[LAK on r2SCAN geometries] ZnO (P63mc) with In on 6.25% of the Zn sites (2.6×10²¹ cm⁻³), periodic array of neutral dopants, at the undoped r2SCAN lattice, no spin-orbit coupling (remark: not checked against measurements): electron–dopant scattering potential (rms matrix element × cell volume) for states 0.60 Å⁻¹ apart and 1.05 eV from the band edge = 89 eV Å³
[r2SCAN meta-GGA] H_i in low-density a-InGaZnO4 (ρ = 4.75 g/cm³), model 3 (168 atoms/cell), Fermi level at EC, reservoir ½H2 (remark: a learned potential made the glass; not checked against measurements): lowest defect formation energy over all sites, charge state +1 = -1.16 eV, E_form at the most stable site (q = -1, hydride only for q = -1) = 0.32 eV
[PBEsol ΔSCF on r2SCAN+rVV10 geometries] clean W(110) surface, F atom (bonded to 2 W of the surface) of adsorbed atomic F, adsorption density 0.88 nm⁻² (remark: its lab check passed, but had no case like this): EB(F 1s) (EF = 0, calibrated to one experimental line) = 684.37 eV
[HSE06-D3(BJ)//r2SCAN+rVV10 with a ωB97M-V cluster correction] Si(100)-(2×1), with one F on each dimer atom, etch step (*Si)2SiF2 + F(g) → (*Si)SiF3 + *Si• (F• breaking the Si-Si back bond; once the site has reacted with 1 F2), 1.18 nm² cell (remark: not checked against measurements; its electronic state is in doubt): reaction energy referenced to the separated reactants = -3.99 eV
[r2SCAN meta-GGA] extra Ga atom in H-free amorphous silicon oxycarbide with 9% C, q = +1, average of the lowest-energy sites of the cells (remark: this method missed its lab check; the glass is a bond-switching model): nearest-neighbor distance of Ga = 2.46 Å
[r2SCAN meta-GGA] Ir self-diffusion along the Σ5 (310)[001] symmetric tilt grain boundary in fcc Ir (remark: this method missed its lab check): iridium vacancy formation energy = 1.31 eV, Ir self-interstitial formation energy = 1.69 eV
[LAK on r2SCAN geometries] amorphous Ga2O3, Ga atom (bonded to 6 O at 1.88 to 2.27 Å), defect-free, quenched sample 1 (remark: such values missed their lab check; a learned potential made the glass): ⁷¹Ga quadrupolar coupling constant C_Q = 24.3 MHz
[r2SCAN+rVV10] In-doped wurtzite AlN with In on 4.17% of cation sites, fully relaxed, single Al46In2N48 SQS: ρ = 3.512 g/cm^3, effective polar phonon frequency normal to the c axis = 667 cm-1, effective frequency of polar phonons polarised along c = 613 cm-1